{"formula": "ordered Sr0.8Ba0.2S", "sg": "I4/mmm", "xc": "r²SCAN+D4", "electron effective mass [mₑ]": 0.45}
{"formula": "SiBiTe3", "sg": "R-3", "xc": "DFT-LDA", "electron effective mass [mₑ]": 0.10}
{"formula": "ordered Cs1.5K0.5Pb2O3", "sg": "R3", "xc": "DFT (PBEsol)", "electron effective mass [mₑ]": 0.43}
{"formula": "Zn6HfO8", "sg": "Fm-3m", "xc": "DFT (PBEsol)", "electron effective mass [mₑ]": 0.21}
{"formula": "Bi3ScS3Te3", "sg": "Pm", "xc": "HSE06+D3(BJ)", "remark": "doubtful", "electron effective mass [mₑ]": 0.33}
{"formula": "Zn3SSeTe", "sg": "Imm2", "xc": "r2SCAN meta-GGA", "electron effective mass [mₑ]": 0.14}
{"formula": "ScC3O6H3", "sg": "R3m", "xc": "DFT (PBEsol)", "electron effective mass [mₑ]": 1.16}
{"formula": "InGaSTe2", "sg": "Cc", "xc": "r²SCAN+D4", "electron effective mass [mₑ]": 0.26}
{"formula": "Ca2CdTeO6", "sg": "Fm-3m", "xc": "DFT (PBEsol)", "electron effective mass [mₑ]": 0.25}
{"formula": "GeSSe", "sg": "P-3m1", "xc": "SCAN", "remark": "doubtful: the gap is so narrow that the bands may be inverted", "electron effective mass [mₑ]": 0.31}
{"formula": "Ba2SrO3", "sg": "Immm", "xc": "r²SCAN+D4", "electron effective mass [mₑ]": 0.51}
{"formula": "ordered AuSeI0.25Br0.75", "sg": "P1", "xc": "DFT (PBEsol)", "electron effective mass [mₑ]": 0.27}
{"formula": "Lu2Si2Se7", "sg": "C2/m", "xc": "N12", "electron effective mass [mₑ]": 0.31}
{"formula": "Cu2GeCl6", "sg": "R-3", "xc": "r²SCAN+D3(BJ)", "electron effective mass [mₑ]": 0.39}
{"formula": "LiAsN2", "sg": "I-42d", "xc": "SOGGA11", "electron effective mass [mₑ]": 0.45}
{"formula": "RbNaTeBr6", "sg": "P312", "xc": "HSE06 hybrid DFT", "electron effective mass [mₑ]": 1.46}
{"formula": "Zn3AsCl3", "sg": "Pm", "xc": "WC", "electron effective mass [mₑ]": 0.22}
{"formula": "RbVOBr2Cl2", "sg": "C2", "xc": "SOGGA", "electron effective mass [mₑ]": 2.32}
{"formula": "Li2RaSiS4", "sg": "I-42m", "xc": "r²SCAN+D4", "electron effective mass [mₑ]": 0.45}
{"formula": "Lu2TaNbO8", "sg": "P2", "xc": "EV93", "remark": "doubtful", "electron effective mass [mₑ]": 4.08}
{"formula": "ScSiSe3", "sg": "R-3", "xc": "mTASK", "electron effective mass [mₑ]": 0.82}
{"formula": "SrMg2TeO6", "sg": "R-3", "xc": "r2SCAN meta-GGA", "electron effective mass [mₑ]": 0.44}
{"formula": "ordered BeCd0.5Hg0.5Se2", "sg": "I-4", "xc": "r2SCAN meta-GGA", "electron effective mass [mₑ]": 0.17}
{"formula": "Cu2SbPS8", "sg": "C2", "xc": "r²SCAN+D4", "electron effective mass [mₑ]": 0.98}
{"formula": "NaAg2GaCl6", "sg": "R3", "xc": "r2SCAN meta-GGA", "electron effective mass [mₑ]": 0.43}
{"formula": "Mg3BeSeTe3", "sg": "Pmm2", "xc": "PBEsol+D3", "electron effective mass [mₑ]": 0.21}
{"formula": "ordered Si0.5Ge0.5SSe", "sg": "P2_1", "xc": "DFT-LDA", "electron effective mass [mₑ]": 0.80}
{"formula": "ordered LiSn0.5Ge0.5Br3", "sg": "R3", "xc": "DFT-LDA", "electron effective mass [mₑ]": 0.81}
{"formula": "Ba5SrZrO8", "sg": "Immm", "xc": "r2SCAN meta-GGA", "electron effective mass [mₑ]": 0.67}
{"formula": "SrGaTaO5", "sg": "C2/c", "xc": "HSE06 hybrid DFT", "electron effective mass [mₑ]": 0.72}
{"formula": "K2Li2HfSe4", "sg": "C2/m", "xc": "SOGGA", "remark": "doubtful", "electron effective mass [mₑ]": 0.38}
{"formula": "HgMg5S4Te2", "sg": "R3", "xc": "DFT (PBEsol)", "electron effective mass [mₑ]": 0.23}